{"compound": "Re4Cr3", "space_group": "I4/mmm", "system": "constrained to the Cr3Mn4 lattice", "method": "optPBE-vdW", "mean density of states in a window of roughly ±0.2 eV centred on EF [states/eV per atom]": 0.863}